Calculated properties

one H2 molecule on free-standing monolayer 1H-MoS2 with two S vacancies, one in each face and as close as they can be, at the equilibrium physisorption geometry | HSE06-D3(BJ) on r2SCAN+rVV10 geometries (remark: the molecule can also react with the sheet) | calculated HOMO–LUMO gap at the Γ point in a periodic sheet of 79 atoms 1.69 eV
one H2 molecule on free-standing monolayer 1H-WS2 with one S vacancy in the upper face, dissociated and chemisorbed | HSE06-D3(BJ) on r2SCAN+rVV10 geometries (remark: one such state, which may not be the lowest) | calculated HOMO–LUMO gap at the Γ point in a periodic sheet of 80 atoms 1.78 eV
one He atom on free-standing monolayer 1H-MoS2 with two S vacancies, one in each face and as close as they can be, at the top of the permeation barrier | HSE06-D3(BJ) on r2SCAN+rVV10 geometries (remark: bonds of the sheet break open) | calculated HOMO–LUMO gap at the Γ point in a periodic sheet of 79 atoms 1.22 eV
free-standing monolayer h-BN with a four-atom hole (one N and its three neighbours) whose 6 rim atoms are replaced by O, in a periodic sheet of 68 atoms | HSE06-D3(BJ) on r2SCAN+rVV10 geometries | calculated gap between the filled and empty levels at Γ 5.85 eV
one C atom on free-standing monolayer h-BN with a divacancy, where it comes down on the surface | HSE06-D3(BJ) on r2SCAN+rVV10 geometries | calculated HOMO–LUMO gap at the Γ point in a periodic sheet of 70 atoms 3.34 eV
one argon atom on suspended defect-free monolayer 1H-WS$_2$, at the equilibrium physisorption geometry | r2SCAN+rVV10 | calculated HOMO–LUMO gap at the Γ point in a periodic sheet of 81 atoms 1.95 eV
one Ne atom on free-standing pristine monolayer 1T-HfS2, at the top of the permeation barrier | HSE06-D3(BJ) on r2SCAN+rVV10 geometries (remark: bonds of the sheet break open) | calculated HOMO–LUMO gap at the Γ point in a periodic sheet of 48 atoms 2.23 eV
one H2O molecule on free-standing pristine monolayer InSe, in its physisorption well | HSE06-D3(BJ) on r2SCAN+rVV10 geometries | calculated HOMO–LUMO gap at the Γ point in a periodic sheet of 64 atoms 2.50 eV
one Kr atom on free-standing monolayer h-BN with a six-atom hole (one ring) whose 6 rim atoms each carry one H, at the equilibrium physisorption geometry | r2SCAN+rVV10 | calculated HOMO–LUMO gap at the Γ point in a periodic sheet of 72 atoms 4.97 eV
one He atom on free-standing monolayer h-BN with a triangular nine-atom hole (six B and three N) whose 9 rim atoms each carry one H, at the transition state for passing through | r2SCAN+rVV10 | calculated HOMO–LUMO gap at the Γ point in a periodic sheet of 96 atoms 5.05 eV
one S atom on free-standing monolayer h-BN with a divacancy, at the top of the permeation barrier | HSE06-D3(BJ) on r2SCAN+rVV10 geometries (remark: bonds of the sheet break open; the top is no saddle, but the path's highest minimum) | calculated HOMO–LUMO gap at the Γ point in a periodic sheet of 70 atoms 3.82 eV